hybrid DFT (HSE06) gives a pair made of O-site N and O-site N in monoclinic HfO2 (most favourable atomic arrangement for each defect charge) (remark: the spin is unsure; the supercell may bias an open shell's anisotropy; not checked against measurements) a slope of the formation energy with tensile biaxial strain in the (001) plane (charge +2, Fermi level at the valence band top) of -43 meV/% and a slope of the formation energy with tensile strain under uniaxial stress along [100] (charge +2, Fermi level at the valence band top) of 13 meV/%.
DFT (r2SCAN) gives a pair made of F-site O and Ca-site La in cubic CaF2 (most favourable atomic arrangement for each defect charge) (remark: the supercell may bias an open shell's anisotropy; not checked against measurements) a slope of the formation energy with tensile biaxial strain in the (001) plane (charge +1, Fermi level at the valence band top, minimum over orientations) of -146 meV/%, a slope of the formation energy with tensile biaxial strain in the (001) plane (charge +1, Fermi level at the valence band top, maximum over orientations) of -76 meV/%, a slope of the formation energy with tensile strain under uniaxial stress along [110] (charge +1, Fermi level at the valence band top, minimum over orientations) of -39 meV/% and a slope of the formation energy with tensile strain under uniaxial stress along [110] (charge +1, Fermi level at the valence band top, maximum over orientations) of -19 meV/%.
hybrid DFT (HSE06) predicts that Ge-site Nb in rutile GeO2 (P42/mnm) (most favourable atomic arrangement for each defect charge) (remark: the supercell may bias an open shell's anisotropy; not checked against measurements) has a slope of the formation energy with tensile biaxial strain in the (001) plane (charge 0) of -86 meV/% and a slope of the formation energy with tensile strain under uniaxial stress along [100] (charge 0) of -24 meV/%.
hybrid DFT (HSE06) predicts that a pair made of Zr-site Y and Zr-site Y in zircon-type ZrSiO4 (most favourable atomic arrangement for each defect charge) (remark: the supercell may bias an open shell's anisotropy; not checked against measurements) has a slope of the formation energy with tensile biaxial strain in the (001) plane (charge -1, Fermi level at the valence band top) of -326 meV/%, a slope of the formation energy with tensile strain under uniaxial stress along [100] (charge -1, Fermi level at the valence band top, minimum over orientations) of -173 meV/% and a slope of the formation energy with tensile strain under uniaxial stress along [100] (charge -1, Fermi level at the valence band top, maximum over orientations) of -139 meV/%.
DFT (r2SCAN) predicts that Al on Si's site next to Mg on Si's site in alpha-quartz SiO2 (P3221) (in its lowest form at each charge) (remark: the pair may not be bound; the supercell may bias an open shell's anisotropy; not checked against measurements) has a slope of the formation energy with tensile biaxial strain in the (001) plane (charge -2, Fermi level at the valence band top) of -124 meV/%, a slope of the formation energy with tensile strain under uniaxial stress along [100] (charge -2, Fermi level at the valence band top, minimum over orientations) of -77 meV/% and a slope of the formation energy with tensile strain under uniaxial stress along [100] (charge -2, Fermi level at the valence band top, maximum over orientations) of -24 meV/%.
DFT (r2SCAN) predicts that a pair made of Al-site Zn and O-site C in sapphire (Al2O3) (most favourable atomic arrangement for each defect charge) (remark: the supercell may bias an open shell's anisotropy; not checked against measurements) has a slope of the formation energy with tensile biaxial strain in the (001) plane (charge -1, Fermi level at the valence band top) of -328 meV/%, a slope of the formation energy with tensile strain under uniaxial stress along [100] (charge -1, Fermi level at the valence band top, minimum over orientations) of -158 meV/% and a slope of the formation energy with tensile strain under uniaxial stress along [100] (charge -1, Fermi level at the valence band top, maximum over orientations) of -84 meV/%.
DFT (r2SCAN) predicts that Hf on Y's site next to a vacancy of O in cubic Y2O3 (Ia-3) (in its lowest form at each charge) (remark: the supercell may bias an open shell's anisotropy; not checked against measurements) has a slope of the formation energy with tensile biaxial strain in the (001) plane (charge 0, minimum over orientations) of 37 meV/%, a slope of the formation energy with tensile biaxial strain in the (001) plane (charge 0, maximum over orientations) of 52 meV/%, a slope of the formation energy with tensile strain under uniaxial stress along [110] (charge 0, minimum over orientations) of -7 meV/% and a slope of the formation energy with tensile strain under uniaxial stress along [110] (charge 0, maximum over orientations) of 44 meV/%.
hybrid DFT (HSE06) predicts that a pair made of a Li interstitial defect and Ga-site Fe in monoclinic Ga2O3 (most favourable atomic arrangement for each defect charge) (remark: the supercell may bias an open shell's anisotropy; not checked against measurements) has a slope of the formation energy with tensile biaxial strain in the (001) plane (charge 0) of -210 meV/% and a slope of the formation energy with tensile strain under uniaxial stress along [100] (charge 0) of -103 meV/%.
DFT (r2SCAN) predicts that F on O's site next to N on O's site in rhombohedral LaAlO3 (R-3c) (in its lowest form at each charge) (remark: rough, as the host's stress is far from linear; the supercell may bias an open shell's anisotropy; not checked against measurements) has a slope of the formation energy with tensile biaxial strain in the (001) plane (charge +1, Fermi level at the valence band top) of -71 meV/%, a slope of the formation energy with tensile strain under uniaxial stress along [100] (charge +1, Fermi level at the valence band top, minimum over orientations) of -48 meV/% and a slope of the formation energy with tensile strain under uniaxial stress along [100] (charge +1, Fermi level at the valence band top, maximum over orientations) of 9 meV/%.
hybrid DFT (HSE06) predicts that Al on Mg's site next to a vacancy of Mg in MgO (Fm-3m) (in its lowest form at each charge) (remark: the supercell may bias an open shell's anisotropy; not checked against measurements) has a slope of the formation energy with tensile biaxial strain in the (001) plane (charge +1, Fermi level at the valence band top, minimum over orientations) of 2 meV/%, a slope of the formation energy with tensile biaxial strain in the (001) plane (charge +1, Fermi level at the valence band top, maximum over orientations) of 41 meV/%, a slope of the formation energy with tensile strain under uniaxial stress along [110] (charge +1, Fermi level at the valence band top, minimum over orientations) of -11 meV/% and a slope of the formation energy with tensile strain under uniaxial stress along [110] (charge +1, Fermi level at the valence band top, maximum over orientations) of 20 meV/%.
DD-r2SCAN gives a pair made of Hf-site W and Hf-site Al in HfZrO4 (Pc) (ordered phase of the alloy, minimum-energy defect configuration at each q) (remark: the supercell may bias an open shell's anisotropy; not checked against measurements) a slope of the formation energy with tensile biaxial strain in the (001) plane (charge -1, Fermi level at the valence band top) of 93 meV/% and a slope of the formation energy with tensile strain under uniaxial stress along [100] (charge -1, Fermi level at the valence band top) of 24 meV/%.
DFT (r2SCAN) predicts that a pair made of O-site Cl and O-site C in baddeleyite (ZrO2) (most favourable atomic arrangement for each defect charge) (remark: the supercell may bias an open shell's anisotropy; unreliable, as a carrier is only weakly bound; not checked against measurements) has a slope of the formation energy with tensile biaxial strain in the (001) plane (charge -2, Fermi level at the valence band top) of -380 meV/% and a slope of the formation energy with tensile strain under uniaxial stress along [100] (charge -2, Fermi level at the valence band top) of -129 meV/%.
DD-r2SCAN predicts that Al on Si's site next to C on Si's site in β-Si3N4 (P63/m) (in its lowest form at each charge) (remark: the pair may not be bound; the supercell may bias an open shell's anisotropy; not checked against measurements) has a slope of the formation energy with tensile biaxial strain in the (001) plane (charge -2, Fermi level at the valence band top) of 134 meV/%, a slope of the formation energy with tensile strain under uniaxial stress along [100] (charge -2, Fermi level at the valence band top, minimum over orientations) of 2 meV/% and a slope of the formation energy with tensile strain under uniaxial stress along [100] (charge -2, Fermi level at the valence band top, maximum over orientations) of 81 meV/%.
hybrid DFT (HSE06) gives Zn on In's site next to interstitial H in bixbyite In2O3 (Ia-3) (in its lowest form at each charge) (remark: the supercell may bias an open shell's anisotropy; not checked against measurements) a slope of the formation energy with tensile biaxial strain in the (001) plane (charge +1, Fermi level at the valence band top, minimum over orientations) of -36 meV/%, a slope of the formation energy with tensile biaxial strain in the (001) plane (charge +1, Fermi level at the valence band top, maximum over orientations) of 47 meV/%, a slope of the formation energy with tensile strain under uniaxial stress along [110] (charge +1, Fermi level at the valence band top, minimum over orientations) of -19 meV/% and a slope of the formation energy with tensile strain under uniaxial stress along [110] (charge +1, Fermi level at the valence band top, maximum over orientations) of 30 meV/%.
DD-r2SCAN predicts that Co on Sn's site in rutile SnO2 (P42/mnm) (in its lowest form at each charge) (remark: the supercell may bias an open shell's anisotropy; not checked against measurements) has a slope of the formation energy with tensile biaxial strain in the (001) plane (charge -1, Fermi level at the valence band top) of 57 meV/% and a slope of the formation energy with tensile strain under uniaxial stress along [100] (charge -1, Fermi level at the valence band top) of 11 meV/%.